1. atomic hydrogen adsorbed on the Si-terminated (112) surface of tetragonal WSi₂ with 14.5 preadsorbed silicon atoms per nm², 1.24 nm² cell: rev-vdW-DF2 (remark: the surface itself rearranges; the search may have missed a lower arrangement of the layer) shortest H–Si bond length between adsorbate and surface 1.50 Å